Simulation summary

| Compound | Symmetry | Case | Method | Result | experiment |
|---|---|---|---|---|---|
| IrB | I41md | - | r2SCAN | ΔH_f -0.22 eV per atom | - |
| MnSi2B2O8 | P-3c1 | - | r2SCAN+U | atomic volume 10.1 Å³/atom | - |
| Cu2Sb-type MnAlGe (110) surface | - | - | PBEsol | WF 4.00 eV | - |
| Fe3Al2 | I41/amd | - | r2SCAN | atomic volume 12.4 Å³/atom | - |
| Li4Mn3Sn2O9 | P63cm | - | r2SCAN+U | energy gain of the lowest magnetic state found (collinear or noncollinear) over the trial's own order 22.2 meV per magnetic atom; non-collinear energy gain ΔE at fixed cell and atomic positions 25.3 meV per magnetic atom; angle between moments on the nearest non-collinearly aligned neighbours 120 deg; E(lowest collinear) − E(noncollinear) 19.9 meV per magnetic atom; energy gain of noncoplanar order over the lowest coplanar or collinear state 0.0 meV per magnetic atom; energy gain of the most stable spin configuration, collinear or otherwise, over ferromagnetic alignment 207 meV per magnetic atom | - |
| Y2VO5 | P212121 | - | r2SCAN+U | density ρ 5.03 g/cm3; E_hull (compound itself excluded from the hull) 52 meV atom⁻¹ | - |
| Cu3Os4O12 | Im-3 | - | r2SCAN | increase in the magnetic moments when the cell volume grows by 1% 1.86 % | - |
| SrCaSc2O5 | P21/c | - | r2SCAN | theoretical VBM–CBM gap 3.54 eV | - |
| Zr2GeN4 | Fd-3m | - | r2SCAN | density ρ 5.93 g/cm3; E_hull (compound itself excluded from the hull) 175 meV atom⁻¹; E_coh per atom 6.00 eV per atom; D(E_F) 0.12 per eV per atom | - |
| ZrTa2N2 (10-11) surface | P63/mmc | - | PBEsol | WF 3.73 eV | - |
| VSb2O4 | P42/mbc | - | r2SCAN | ΔH_f -1.70 eV per atom | - |
| inverse spinel NiMn2O4 | P4122 | transition: Curie | r2SCAN+U fit to orders | mean-field T_C from exchange constants fitted to the energies of magnetic configurations 248 K; Curie–Weiss temperature Θ_CW from exchange parameters fitted to magnetic orderings -36 K; width of the magnon spectrum from mapping the energies of magnetic orders onto a spin model 72 meV; spin stiffness D (fit to magnetic orderings) 116 meV Å² | NiMn2O4 (Fd-3m): Curie-Weiss temperature = -392 K |
| ScCu3 | Pm-3m | - | r2SCAN | ΔH_f -0.02 eV per atom | - |
| Sr3Al3TaSi2O14 | P321 | - | r2SCAN | net magnetic moment μ 0.00 μB/atom | - |
| Fe5Co2 | R-3m | (0001) surface | r2SCAN | surface formation energy 2.84 J m⁻² | - |
| AsF5 (11-22) surface | P63/mmc | - | r2SCAN+rVV10 | surface formation energy 0.11 J m⁻² | - |